Simulation summary

When C-doped AlN (P63mc, 2.78% of Al sites substituted, 1.3×10²¹ cm⁻³) (periodic array of neutral dopants, at the undoped r2SCAN lattice, site symmetry m, no spin-orbit coupling) is calculated with TASK on r2SCAN geometries (remark: not checked against measurements), the calculated mean energy of the second-lowest minority-spin impurity band in the gap (above the valence band edge) is 5.44 eV, the calculated bottom of the second-lowest minority-spin impurity band in the gap (above the valence band edge) is 5.33 eV, the calculated top of the second-lowest minority-spin impurity band in the gap (above the valence band edge) is 5.50 eV, the filling of the second-lowest minority-spin impurity band in the gap is 0.0 %, the share on C of the second-lowest minority-spin impurity band in the gap is 49 % and the share on C's neighbors of the second-lowest minority-spin impurity band in the gap is 13 %.
We ran DFT (r2SCAN) on 3C-SiC (F-43m) with Tl on 6.25% of the C sites (3.0×10²¹ cm⁻³) (periodic array of neutral dopants, at the undoped r2SCAN lattice, no spin-orbit coupling) (remark: not checked against measurements; the valence band edge is ill-defined) and found that its calculated mean energy of the second-lowest minority-spin impurity band in the gap (above the valence band edge) is 1.56 eV, its calculated bottom of the second-lowest minority-spin impurity band in the gap (above the valence band edge) is 1.19 eV, its calculated top of the second-lowest minority-spin impurity band in the gap (above the valence band edge) is 2.09 eV, its filling of the second-lowest minority-spin impurity band in the gap is 83 %, its share on Tl of the second-lowest minority-spin impurity band in the gap is 31 % and its share on Tl's neighbors of the second-lowest minority-spin impurity band in the gap is 25 %.